[PET-MAD-S 1.6 (machine-learned potential)] PdNiGe2 (Pmc21): cell volume per atom = 14.7 Å³/atom
[DFT-PBE] AlC2MgNi6 (#123), under biaxial strain of +3% in the (001) plane: cell volume per atom = 11.4 Å³/atom